crystal & symmetry & method & net spin moment [μB/atom] \\
\hline
Ge1 Hf2 Sb1 Th2 & I4mm & r2SCAN meta-GGA & 0.00 \\